Computed values

* Mg4ZrTi3O12 (space group P-1): MACE-MPA-0 (machine-learned potential) atomic volume 11 Å³/atom
* Hf4S3Se3Te2 (space group P3m1), neutral Hf vacancy (site 1 of 4), 36-atom cell, from the pure elements: r2SCAN+D3(BJ) ΔE<sub>f</sub> 8.2 eV
* MnCu<sub>3</sub>Al<sub>4</sub>(110) surface (space group P4/mmm), d<sub>slab</sub> = 4.1 Å: HSE06 E<sub>vac</sub> − E<sub>F</sub> 4.3 eV
* Rb2PdP2 (space group Cmcm), (100) surface, 13.0 Å film: r2SCAN E<sub>surf</sub> 0.4 J m-2
* K<sub>5</sub>H<sub>3</sub>F<sub>2</sub>(100) surface (space group C2/m), d<sub>slab</sub> = 11.1 Å: PBEsol calculated E<sub>g</sub>^dir 2.100 eV
* IrIn<sub>2</sub>O<sub>6</sub>(001) surface (space group P4<sub>2</sub>/mnm), d<sub>slab</sub> = 19.7 Å: LDA (remark: doubtful) E<sub>vac</sub> − E<sub>F</sub> 5.0 eV
* ScGa<sub>4</sub>Al<sub>3</sub>N<sub>8</sub> (space group Cm), neutral Ga-on-Al antisite defect (site 2 of 3), cell size N<sub>atoms</sub> = 32: HSE06 mean outward NN displacement Δr around the defect 0.048 angstrom, largest host-atom relaxation distance 0.059 angstrom
* Mg<sub>3</sub>Si<sub>2</sub> (space group P4<sub>3</sub>2<sub>1</sub>2): PET-MAD-S 1.6 (machine-learned potential) lowest optical phonon frequency at Γ (imaginary shown as negative) 78.81 1/cm